{"compound": "zinc-blende ZnSe", "system": "Sb replacing Zn (Sb_Zn), charge state +1", "method": "r²SCAN", "off-center displacement of Sb [Å]": 0.00}